Simulation summary

Q: What does PBEsol on r2SCAN geometries give for the mean line of the regular O atoms 3 to 5.5 Å from the metal in the monoclinic HfO2(010) in a stack of W(110)/m-HfO2(010)/W(110) MIM structure with 5.6 added oxygen atoms per nm² (remark: one small model of the interface)?
A: The atom-to-atom standard deviation σ of the O 1s chemical shift (initial state) is 0.31 eV.

Task: estimate the LDA result for vacancy-compensated Sc-doped Pca2₁ Hf0.5Zr0.5O2, Sc on 6.25% of cation sites and vacancies on 1.56% of O sites ((111) film at +2% biaxial strain, one quasi-random Hf15Zr15Sc2O63 cell, uniform polarization reversal with the polar and spacer layers swapping roles) (remark: the same calculation in r2SCAN+rVV10 missed its lab check; real films switch at far lower fields).
Answer: intrinsic coercive field for forward switching, from the steepest slope of the energy path 7.9 MV/cm and E_c,int from the path's maximum slope, backward direction 8.1 MV/cm